First-principles data

r²SCAN run on SrSiP2 in I-42d finished: crystal density = 3.21 g/cc, cohesive energy = 4.14 eV per atom
r²SCAN run on ScSrB3O7 in Cmme, #67 finished: crystal density = 4.00 g/cc, formation energy ΔE_cp relative to the most competing phases = 30 meV per atom, cohesive energy = 6.73 eV per atom